intermetallic Co2CuAl2 [P3m1] by GGA-PBE (remark: doubtful) -> average DOS within approximately ±0.2 eV of the Fermi level 0.759 states/eV per atom
Pb3SSe2 [Immm] by r2SCAN meta-GGA -> E_form -0.67 eV atom⁻¹